First-principles data

| Crystal | Space group | Case | Method | Remark | Result |
|---|---|---|---|---|---|
| PdTe2 | P-3m1 | -4.5% uniaxial strain along [11-20], other dimensions held | r2SCAN | doubtful | mean ρ$_0$ × λ over crystal directions 12.87 10⁻¹⁶ Ω m² |
| W$_2$RuCu | I4/mmm, no. 139 | - | r2SCAN | - | mean ρ$_0$ × λ over crystal directions 9.966 10⁻¹⁶ Ω m²; basal-plane ρλ 8.804 10⁻¹⁶ Ω m²; ρ × λ parallel to the c axis 13.54 10⁻¹⁶ Ω m²; Poisson's ratio (Hill) 0.349 |
| HfMoN | P3m1 | - | r2SCAN | - | mean ρ$_0$ × λ over crystal directions 14.16 10⁻¹⁶ Ω m²; basal-plane ρλ 14.12 10⁻¹⁶ Ω m²; ρ × λ parallel to the c axis 14.24 10⁻¹⁶ Ω m²; Poisson's ratio (Hill) 0.272; polycrystalline P-wave velocity 5.906 km/s; speed of sound (shear waves, polycrystal) 3.306 km/s |
| TiCuAl$_4$ | I4/mmm, no. 139 | - | PBEsol | - | mean ρ$_0$ × λ over crystal directions 10.77 10⁻¹⁶ Ω m²; basal-plane ρλ 13.87 10⁻¹⁶ Ω m²; ρ × λ parallel to the c axis 7.439 10⁻¹⁶ Ω m²; Poisson's ratio (Hill) 0.273 |
| AlNbCO | P3m1, no. 156 | - | PBEsol | - | mean ρ$_0$ × λ over crystal directions 31.11 10⁻¹⁶ Ω m²; basal-plane ρλ 33.64 10⁻¹⁶ Ω m²; ρ × λ parallel to the c axis 27.04 10⁻¹⁶ Ω m²; Poisson's ratio (Hill) 0.324; polycrystalline P-wave velocity 6.926 km/s; speed of sound (shear waves, polycrystal) 3.533 km/s |
| HfNbSi$_2$ | R$\bar{3}$m, no. 166 | - | r2SCAN | - | mean ρ$_0$ × λ over crystal directions 13.66 10⁻¹⁶ Ω m²; basal-plane ρλ 12.60 10⁻¹⁶ Ω m²; ρ × λ parallel to the c axis 16.44 10⁻¹⁶ Ω m²; Poisson's ratio (Hill) 0.306; polycrystalline P-wave velocity 5.378 km/s; speed of sound (shear waves, polycrystal) 2.844 km/s |
| HfTaC$_2$ | P4/mmm, no. 123 | - | PBEsol | - | mean ρ$_0$ × λ over crystal directions 9.646 10⁻¹⁶ Ω m²; basal-plane ρλ 10.11 10⁻¹⁶ Ω m²; ρ × λ parallel to the c axis 8.832 10⁻¹⁶ Ω m²; Poisson's ratio (Hill) 0.200; polycrystalline P-wave velocity 6.551 km/s; speed of sound (shear waves, polycrystal) 4.011 km/s |
| IrCu | P4/mmm, no. 123 | - | PBE | - | mean ρ$_0$ × λ over crystal directions 4.518 10⁻¹⁶ Ω m²; basal-plane ρλ 4.071 10⁻¹⁶ Ω m²; ρ × λ parallel to the c axis 5.789 10⁻¹⁶ Ω m²; Poisson's ratio (Hill) 0.356; polycrystalline P-wave velocity 4.527 km/s; speed of sound (shear waves, polycrystal) 2.138 km/s |
| HfWC | P3m1, no. 156 | - | r2SCAN | - | mean ρ$_0$ × λ over crystal directions 56.03 10⁻¹⁶ Ω m²; basal-plane ρλ 56.68 10⁻¹⁶ Ω m²; ρ × λ parallel to the c axis 54.76 10⁻¹⁶ Ω m²; Poisson's ratio (Hill) 0.281; polycrystalline P-wave velocity 5.321 km/s; speed of sound (shear waves, polycrystal) 2.935 km/s |
| Ag$_2$CuRu | P3m1, no. 156 | constrained to the Ag$_2$CuAl lattice | PBEsol | - | mean ρ$_0$ × λ over crystal directions 9.138 10⁻¹⁶ Ω m²; basal-plane ρλ 8.219 10⁻¹⁶ Ω m²; ρ × λ parallel to the c axis 11.77 10⁻¹⁶ Ω m² |
| HfMoCN | P3m1 | - | PBEsol | - | mean ρ$_0$ × λ over crystal directions 16.05 10⁻¹⁶ Ω m²; basal-plane ρλ 11.25 10⁻¹⁶ Ω m²; ρ × λ parallel to the c axis 109.8 10⁻¹⁶ Ω m²; Poisson's ratio (Hill) 0.251; polycrystalline P-wave velocity 6.854 km/s; speed of sound (shear waves, polycrystal) 3.954 km/s |
| TiCuAl2 | P-6m2 | - | r2SCAN | - | mean ρ$_0$ × λ over crystal directions 15.54 10⁻¹⁶ Ω m²; basal-plane ρλ 11.31 10⁻¹⁶ Ω m²; ρ × λ parallel to the c axis 61.63 10⁻¹⁶ Ω m²; Poisson's ratio (Hill) 0.233; polycrystalline P-wave velocity 6.947 km/s; speed of sound (shear waves, polycrystal) 4.097 km/s |
| ZrTaC$_2$ | P4/mmm, no. 123 | - | r2SCAN | - | mean ρ$_0$ × λ over crystal directions 10.02 10⁻¹⁶ Ω m²; basal-plane ρλ 10.36 10⁻¹⁶ Ω m²; ρ × λ parallel to the c axis 9.398 10⁻¹⁶ Ω m²; Poisson's ratio (Hill) 0.201; polycrystalline P-wave velocity 7.412 km/s; speed of sound (shear waves, polycrystal) 4.532 km/s |